Simulation summary

formula, symmetry, functional, result
Sr2Sb2O4BrCl, "Pm, #6", MACE-MPA-0 (machine-learned potential), volume 22.3 Å³ per atom
LuScCl4Br2, "C2, #5", PET-MAD-S 1.6+D3(BJ) (machine-learned potential), bulk modulus 15 GPa